Computed values

Calculations on orthorhombic TiPbO$_{4}$ (space group Pbca) with r2SCAN+rVV10 yield a ΔE$_{f}$ of -2.17 eV per atom. Calculations on monoclinic MnLaBaF$_{7}$ (space group Pc) with r2SCAN+U yield a ΔE$_{f}$ of -3.93 eV per atom. With r2SCAN meta-GGA, we obtain for triclinic Cu$_{2}$RhSc (space group P1) (non-spin-polarized) a ΔE$_{f}$ of -0.42 eV per atom. With r2SCAN+U, we obtain for Cu3HfO5 (space group P-1) a ΔE$_{f}$ of -1.76 eV per atom. With r2SCAN+rVV10, we obtain for SnMo3SiN5 (space group P-3) (no spin) a ΔE$_{f}$ of -0.61 eV per atom. With r2SCAN+U, we obtain for rock-salt MnO (space group Fm$\bar{3}$m) a ΔE$_{f}$ of -1.97 eV per atom. In the lab, it shows a formation enthalpy of -385 kJ/mol (cubic, 298 K). With r2SCAN+rVV10, we obtain for tetragonal AlGeBi (space group I4/mmm) a ΔE$_{f}$ of 0.22 eV per atom. With r2SCAN meta-GGA, we obtain for orthorhombic Cr$_{2}$La$_{2}$B$_{3}$ (space group Pmma) a ΔE$_{f}$ of 0.06 eV per atom. Calculations on MnFe3Al8 (space group P42/mnm) (no spin) with r2SCAN meta-GGA yield a ΔE$_{f}$ of -0.20 eV per atom. Calculations on orthorhombic Cr$_{5}$B (space group Cmcm) with r2SCAN meta-GGA yield a ΔE$_{f}$ of 0.01 eV per atom. With r2SCAN+U, we obtain for monoclinic FeVO$_{4}$H$_{2}$ (space group P2$_{1}$/m) a ΔE$_{f}$ of -1.75 eV per atom. With r2SCAN+rVV10, we obtain for orthorhombic ScZn$_{3}$AgSe$_{5}$ (space group Pmn2$_{1}$) a ΔE$_{f}$ of -0.96 eV per atom. With r2SCAN meta-GGA, we obtain for Ag2MgO2 (space group P-3m1) a ΔE$_{f}$ of -1.20 eV per atom. With r2SCAN meta-GGA, we obtain for orthorhombic Ta$_{3}$BC$_{2}$ (space group Cmcm) a ΔE$_{f}$ of -0.75 eV per atom. Calculations on tetragonal WCu$_{4}$O$_{5}$ (space group P4$_{2}$nm) with r2SCAN meta-GGA yield a ΔE$_{f}$ of -1.19 eV per atom. Calculations on orthorhombic TaLi$_{2}$O$_{3}$ (space group Cmcm) with r2SCAN meta-GGA yield a ΔE$_{f}$ of -2.66 eV per atom.